First-principles data

When vanadium at the Dy position in DyTb2Cs3S6 (C2/m) is calculated with r2SCAN+rVV10 with HSE06 band edges, the emission width at 300 K (hole capture at charge -1) is 0.40 eV.
We ran r2SCAN with HSE06 band edges on a vacant Na site (Va_Na) in ErNaO2 (C2/c) (atomic position 4e: 0, 0.06, 0.25) (remark: further charges may be stable) and found that its emission width at 300 K (electron capture at charge 0) is 0.62 eV.
When In on Cd's site in RbCdCl3 (Pnma) is calculated with r2SCAN+rVV10 with HSE06 band edges (remark: further charges may be stable), the emission width at 300 K (hole capture at charge -1) is 0.60 eV.
We ran r2SCAN with HSE06 band edges on N at the O position (N_O) in hafnium germanate (HfGeO4) (I41/a) (remark: further charges may be stable) and found that its emission width at 300 K (electron capture at charge 0) is 0.69 eV.
When a vacant As site (Va_As) in SnBeAsP (I212121) is calculated with r2SCAN with HSE06 band edges, the emission width at 300 K (hole capture at charge -1) is 0.24 eV.
When a vacant Ba site (Va_Ba) in barium zinc fluoride (BaZnF4) (Cmc21) is calculated with r2SCAN with HSE06 band edges (remark: further charges may be stable), the emission width at 300 K (electron capture at charge -1) is 0.83 eV.
We ran r2SCAN+rVV10 with HSE06 band edges on antisite Bi on the Ba sublattice (Bi_Ba) in InBiBa2S5 (Cmc21) (Wyckoff position 4a (0, 0.11, 0)) and found that its emission width at 300 K (hole capture at charge 0) is 0.36 eV.
When Li at the Sr position (Li_Sr) in Sr3BO3P (P63/mmc) (crystallographic site 4f, x/a = 1/3, y/b = 2/3, z/c = 0.6) is calculated with r2SCAN with HSE06 band edges (remark: further charges may be stable), the emission width at 300 K (electron capture at charge 0) is 0.41 eV.